According to transition-state theory on RPBE//r2SCAN+rVV10, the etch step (*NH)(*O)Si(OH)2 + H2O(g) → (*NH)Si(OH)3 + *OH (H2O breaking the Si-O back bond; once the site has reacted with 1 H2O) on amorphous Si2N2O surface with 1.7 NH2/nm², 3.4 OH/nm² and 3.4 NH/nm² (initial d(Si-O) = 1.62, 1.63, 1.66 Å and d(Si-N) = 1.71 Å at the reacting Si, 1.66 Å bond broken, cell area 1.18 nm²) (remark: r2SCAN+rVV10 missed its lab check on barriers; its edge-sharing tetrahedra may be unusually reactive; one patch of a glass that a learned potential made; one site of one small amorphous model; the surface is metastable, as it has a lower form) has a log10 of the rate of passage through the TS in s⁻¹ per free site from the gas-phase reactant at 1 Torr and 250 °C of -15.7, a log10 of the rate of passage through the TS in s⁻¹ per free site from the gas-phase reactant at 1 Torr and 600 °C of -8.6, a decadic logarithm of the barrier-crossing rate constant in s⁻¹ from the adsorbed state at 25 °C of -24.9, a decadic logarithm of the barrier-crossing rate constant in s⁻¹ from the adsorbed state at 250 °C of -9.0 and a decadic logarithm of the barrier-crossing rate constant in s⁻¹ from the adsorbed state at 600 °C of -0.5.

According to DFT-PBEsol, the band of the antisymmetric Hf-Cl stretch of Cl bonded to Hf (one mode per cell) at the reacting site after the step Ta-O-H* + HfCl4 → Ta-O-HfCl3* + HCl (earlier: TaCl5 binds at O-H and loses Cl as HCl, then H2O replaces the grafted group's Cl with OH, releasing HCl (four times)) on α-cristobalite SiO2(101) with a single-silanol density of 4.9 nm⁻² (computational cell 1.6 nm² in area) (remark: the product may have lower forms) has an average length of the stretching bonds of 2.375 Å.

At the RPBE//r2SCAN+rVV10 level, the ligand transfer F* + HBr → Br* + HF, which hands Br to a top Sc atom (originally bonded to 5 F) on fivefold-coordinated site on ScF3(100) (periodic surface cell, 1.62 nm² in area) (remark: not checked against measurements) shows a relative energy of the most stable bound configuration found, referenced to the separated reactants of -0.51 eV and a reaction energy from the most strongly bound state found to the separated products of 0.80 eV.

At the rev-vdW-DF2 on r2SCAN+rVV10 geometries level, the reaction Si-O + CH3OH → Si-OCH3 + H-O of one molecule with one Si-O bond in amorphous SiOCN containing 11 atomic percent hydrogen (modeled as Si40O40N18C10H14) (scission of a representative 1.64 Å bond, with 2 O and 2 C around the attacked silicon and 2 Si subtending 120° at the leaving oxygen) (remark: the same calculation in r2SCAN+rVV10 missed its lab check on reaction energies; the glass is a bond-switching model; other bonds change too; the attacked bond doesn't fully break) shows an energy of the product minus that of the free molecule plus the empty glass of 1.58 eV.

At the LAK on r2SCAN geometries level, a Zn atom (bonded to 4 O; 3.93 Å from the defect) at an O vacancy with one H 3.6 Å away (charge -1; as H on metal; the missing O was bonded to 4 Zn; the metals nearest to the vacant site are Zn at 1.6 Å, In at 1.6 Å, Zn at 1.9 Å, Zn at 3.3 Å and Zn at 3.5 Å) in amorphous oxide with a metal composition of In:Ga:Zn = 1:3:6 (remark: such values missed their lab check; a learned potential made the glass; metals trap two of the electrons, and in HSE06 such forms are almost never as stable as charge +1) shows a zinc-67 quadrupolar coupling C_Q of 27.5 MHz.

According to DD-PBE0, interstitial H in amorphous In2O3 (in cells of 150 atoms) (site-averaged value) (remark: a learned potential made the glass; leaves out levels buried in the valence band, so may be too shallow) has an occupied H single-particle level referenced to the conduction band edge, charge -1 of -2.00 eV.

At the DFT (r2SCAN) level, C on Ge's site next to S on Ge's site in diamond-cubic Ge (Fd-3m) (at the measured lattice, charge 0, C3v symmetry, local vibrational mode: the 2nd highest of 2) shows a harmonic frequency ω of 300 cm-1 and a harmonic wavenumber for a supercell of 64 lattice sites with single-k-point sampling of 317 cm-1.

At the LAK + Landauer transport level, W at the Σ9 (221)[1-10] symmetric tilt grain boundary in fcc Rh (substituting for Rh, 4.62 solute atoms per nm²) (remark: the same calculation in r2SCAN missed its lab check on pure metals' clean boundaries; may not be converged) shows a Δγ_GB (specific resistance change from the clean GB) of 0.221 fΩ m², a specific resistance of 0.617 fΩ m², a ⟨R⟩, average electron reflection probability of 58.4 % and an area-normalized Landauer conductance of 0.9465 ×10¹⁵ S/m².

At the ωB97M-V with measured sublimation enthalpies level, the reaction MoH2Cp2(g) + 14 H2(g) → Mo(s) + 10 CH4(g) (remark: this method missed its lab check) shows an enthalpy change of the reaction at 298 K of -11.38 eV.

At the r2SCAN + Landauer transport level, the Ni impurity in the Σ = 7 (0001) twist grain boundary of hcp ruthenium (occupying Ru lattice sites, 0.75 solutes per nm²) (remark: this method missed its lab check on pure metals' clean boundaries; may not be converged) shows a Δγ_GB (specific resistance change from the clean GB) of -0.007 fΩ m², a specific resistance of 0.620 fΩ m², a ⟨R⟩, average electron reflection probability of 51.1 % and an area-normalized Landauer conductance of 0.8243 ×10¹⁵ S/m².

At the PBEsol on HSE06 geometries level, Y on Al's site next to interstitial O in alpha-Al2O3 (R-3c) (charge +2, spin 1, about C1 symmetry, nucleus: Al with 6 O at 1.80 to 2.04 Å, 3.19 Å from the atom with the most spin) shows a ²⁷Al quadrupolar coupling constant of -5.64 MHz and a spin density integrated over the atom's Voronoi cell of 0.014 electrons.

At the r2SCAN molecular dynamics level, one impact of a neutral 25 eV He atom on rearranged form of amorphous Si3N4 with NH2 and NH (incident along the normal, on a line that passes 1.12 Å from N 4.2 Å below the top and 0.41 Å from Si 5.2 Å below the top, slab at 0 K, depths below the host's highest atom, negative above it) (remark: the pseudopotentials make the closest collision's repulsion too low; one trajectory, not a mean; a learned potential made the glass) shows a distance of the incident particle from the nearest target atom 54.3 fs into the simulation of 3.04 Å.

At the HSE06+D3(BJ)//r2SCAN+rVV10 level, a 2-atom Ag cluster on bare rutile TiO2(110) (lowest form found, unreacted with the surface) (remark: the same calculation in r2SCAN+rVV10 missed its lab check; depends on the slab's thickness) shows a binding energy per atom relative to free atoms (positive = bound) of 1.70 eV.

At the hybrid DFT (HSE06) level, a Si atom (bonded to 4 O at 1.59 to 1.71 Å; 2.3 Å from the defect's centre; 1.5 Å into the amorphous SiO2 from the interface) at interstitial H (charge +1; 3.3 Å into the amorphous SiO2 from the interface) in a stack of monoclinic HfO2(001) on amorphous SiO2 (remark: one small model of the interface) shows an IAO-derived net atomic charge q(Si) in the ground state of 1.81 e.

According to binary-encounter-Bethe (BEB) theory on G0W0 levels//ωB97X-D3(BJ), gaseous Li(OH) (name: hydroxolithium) (remark: this method missed its lab check) has a maximum total electron ionization cross section σ_max of 4.58 Å².

At the r2SCAN-D4/SMD//B3LYP-D4 with no outer waters level, the conversion of [Ge(OH)6]²⁻ and C6H6O3 to [Ge(C6H5O3)(OH)5]²⁻ and H2O in the aqueous phase (ligand, in any protonation state: maltolate) (remark: not checked against measurements, and ωB97M-V/SMD's mean absolute error on binding constants is 9.3 log units) shows a decimal logarithm of the equilibrium constant K at 25 °C of 2.3.

According to hybrid DFT (HSE06), near-interface V_Ge in a SiO2/Si0.5Ge0.5(001) stack (Si0.5Ge0.5 strained to the Si lattice) (d_int = 4.9 Å in Si0.5Ge0.5 (interface #2), 1NN shell: 2 Ge, 2 Si) (remark: one site in one model; one charge is only metastable; a nearby site is lower; a lower state of another sort isn't counted; the defect moves or rebonds away from this site; this method missed its lab check; includes rebonding) has a defect level above the Si0.5Ge0.5 VBM for a change of charge from -3 to -2 with atoms frozen in the initial-state geometry of 1.03 eV, a relaxation energy after the vertical transition from charge -3 to -2 of 0.25 eV and a mass-weighted atomic displacement on charge capture or emission, ΔQ (-2/-3) of 14.3 amu^½ Å.

According to LAK with a full core hole on r2SCAN geometries, an O atom (of a hydroxyl; neighbours Ga at 1.98 Å (which has 4 O), Zn at 2.05 Å (4 O), In at 2.23 Å (6 O); H at 1.023 Å; 1.02 Å from the defect) at interstitial H (charge +1; as a hydroxyl; nearest metals Zn at 2.4 Å, Ga at 2.5 Å, In at 2.6 Å, In at 2.8 Å and In at 2.9 Å) in amorphous oxide with a metal composition of In:Ga:Zn = 4:1:1 (remark: such values missed their lab check; a learned potential made the glass) has an O K-edge XAS onset shift vs. the same atom in the defect-free structure of 1.95 eV and an O K-edge XAS centroid shift vs. the same atom in the defect-free structure of 1.24 eV.

According to HSE06 ΔSCF on r2SCAN geometries, a Ga atom (with a share of the trapped electrons; neighbours O at 1.92, 1.98 and 2.09 Å; nearest metal Zn at 2.47 Å; 3.84 Å from the defect) at interstitial H (charge -1; as a hydroxyl; nearest metals Ga at 2.5 Å, Zn at 2.6 Å, Ga at 2.7 Å, Zn at 2.8 Å and Ga at 3.0 Å) in amorphous gallium zinc oxide with an atomic Ga:Zn ratio of 5:1 (remark: not checked against measurements; a learned potential made the glass; metals trap two of the electrons; without the cell's charged background, about 0.2 eV higher per unit of positive charge) has a Ga 2p binding energy relative to the average for gallium in the defect-free film of -0.62 eV.

At the PBEsol on rescaled r2SCAN geometries level, a pair of substitutional Co and Mn atoms on the Cu sublattice of cubic Cu (copper) (Fm-3m) (108 atoms in the defect-free supercell) (remark: the same calculation in r2SCAN missed its lab check on indium's pairs in Cu and Ag) shows a maximum binding energy among the configurations examined (attraction positive) of 0.189 eV.

At the HSE06 on r2SCAN geometries level, a Ga atom (bonded to 4 O; 3.57 Å from the defect) at an O vacancy holding one H (charge +1; as H on metal; the missing O was bonded to 2 Ga and 1 Zn; nearest metals Ga at 1.7 Å, Zn at 1.8 Å, Ga at 3.0 Å, Zn at 3.3 Å and Ga at 3.5 Å) in amorphous gallium zinc oxide with an atomic Ga:Zn ratio of 2:1 (remark: such values missed their lab check; a learned potential made the glass) shows a ⁷¹Ga quadrupolar coupling constant C_Q of -7.1 MHz.

At the PBEsol on r2SCAN geometries level, Nb hopping between interstitial positions in cubic TiN (titanium nitride) (Fm-3m) (remark: not checked against measurements; a lower path may be missing) shows a 3D migration barrier of 2.15 eV and a highest saddle-point energy along the Nb diffusion path relative to bulk Nb of 12.17 eV.

At the r2SCAN on HSE06 geometries level, a F substitutional on N next to a Ca substitutional on Ga in GaN (gallium nitride) (charge 0, spin 1/2, about C1 symmetry, nucleus: N with 4 Ga at 1.93 to 1.96 Å, 1.96 Å from the atom with the most spin, the higher in isotropic coupling's size of 2 such) (remark: this charge is never the stable one) shows a C_Q(¹⁴N) of 0.13 MHz and a spin density integrated over the atom's Voronoi cell of 0.096 electrons.

According to DFT (r2SCAN), a F interstitial next to a Si vacancy defect in 4H-silicon carbide (P63mc) (at a hexagonal (h) Si lattice site, total spin moment 1 μB in the 0 charge state and 2 μB in the -1 charge state) (remark: the spin is unsure; may be a broken-symmetry spin state) has a mass-weighted structural difference ΔQ = (Σ m_i ΔR_i²)^½ between charge states 0 and -1 of 0.62 amu^½ Å and a maximum atomic displacement between charge states 0 and -1 of 0.06 Å.

At the r2SCAN ΔSCF on r2SCAN+rVV10 geometries level, a Si atom (in SiH3; bonded to 3 H, and to N of the surface) of the adsorbed product of the step SiH3(NiPr2) → SiH3* + NiPr2* on pristine AlN (10-10) facet (at a coverage of 1.08/nm²) (remark: not checked against measurements; the product may have lower forms) shows a Si 2p3/2 BE shift from the gas-phase SiH3(NiPr2) value for Si with bonds to 3 H and N of -0.12 eV, an initial-state effect on the Si 2p3/2 BE shift relative to the Si atom bonded to 3 H and N in SiH3(NiPr2) vapor of 1.47 eV and a ΔE_FS(Si 2p3/2) vs. Si(3 H, N) in SiH3(NiPr2)(g) of -1.59 eV.

According to r2SCAN+rVV10, the reaction O-H* + Ta(NMe2)5 → O-Ta(NMe2)4* + HNMe2 (first ligand exchange) on (OH + H)/Si(100)-(2×1) at one pair per dimer with all OH along the same edge of the row (simulation box cross-sectional area: 1.18 nm2) has a ΔZPE (adsorbed reactants → transition state) of -0.04 eV, a zero-point energy correction to the transition-state energy relative to the separated reactants of -0.04 eV, a change in zero-point energy upon adsorption, before any reaction of 0.01 eV and a ZPE correction to the reaction energy from separated reactants to separated products of 0.01 eV.

According to DFT-PBEsol, Ag_2 on clean RuO2(110) (most stable 3D or vertical isomer) (remark: the slab's magnetism may be an artefact) has a shortest intracluster Ag–Ag distance of 2.54 Å, a nearest-neighbour distance to surface O of 2.10 Å, a q_B(cluster) of 0.23 e, a Σm_Hirshfeld over the cluster atoms (spin only) of 0.1 μ_B and an adhesion energy relative to the free cluster frozen in its supported geometry (positive = bound) of 0.82 eV.

At the r2SCAN+rVV10 level, diamond(100)-(2×1) whose dimer atoms each carry one H, with 4.0 HCl adsorbed per nm² (periodic surface cell, 1.01 nm² in area) (remark: a rebuilt layer, which a real surface needn't reach; this method missed its lab check on level shifts) shows a vacuum-referenced VBM of the slab's upper half of -5.13 eV and an E_CBM − E_vac for the slab's top half of -1.26 eV.

According to r2SCAN molecular dynamics, the recoil ejection of HfF from the surface of hydroxylated monoclinic HfO2(001), with 7.6 bridging OH per nm², then modified (OH replaced by F: 0.9 per nm²) (17.99 eV recoil along the outward surface normal applied to HfF as a unit, bridging ligands included, 5 Hf-O and 1 F-Hf surface bonds, Hf 1.75 Å beneath the topmost atom, 1.06 nm² supercell, T = 0 K, single MD trajectory, fragment taken as the kicked atoms with any ligands carried along, less any that detached) (remark: may be off, as the trajectory didn't conserve energy well) has an E_⊥ of the departing fragment at 136.3 fs of 1.77 eV, an E_⊥ of the departing fragment at 174.91 fs of 1.94 eV, an E_⊥ of the departing fragment at 212.19 fs of 1.55 eV, an E_⊥ of the departing fragment at 255.49 fs of 1.29 eV, an E_⊥ of the departing fragment at 302.3 fs of 1.28 eV and an E_⊥ of the departing fragment at 355.9 fs of 0.88 eV.

According to PBE0-D3(BJ)//ωB97X-D3(BJ), the product complex (PC) for PtF6 + HCl → PtClF5 + HF (protolysis, gas phase) (spin triplet) (remark: not checked against measurements; strong spin-orbit coupling is left out) has a ΔH_298 with respect to the isolated reactants of -105.9 kJ/mol.

According to binary-encounter-Bethe (BEB) theory on G0W0 levels//ωB97X-D3(BJ), gaseous CFCl2I (name: dichlorofluoroiodomethane) (remark: not checked against measurements) has an electron-impact TICS at 100 eV of 13.7 Å², an electron-impact TICS at 200 eV of 10.8 Å², an electron-impact TICS at 500 eV of 6.27 Å² and an electron-impact TICS at 1000 eV of 3.79 Å².

At the LAK on r2SCAN geometries level, a Zn atom (bonded to 4 O; 2.16 Å from the defect) at an O vacancy holding one H (charge +1; as H on metal; the missing O was bonded to 1 In and 3 Zn; nearest metals In at 1.8 Å, Zn at 2.1 Å, Zn at 2.2 Å, Zn at 2.2 Å and In at 3.3 Å) in amorphous In-Zn oxide (In:Zn = 1:3) (remark: such values missed their lab check; a learned potential made the glass) shows a zinc-67 quadrupolar coupling C_Q of 14.0 MHz.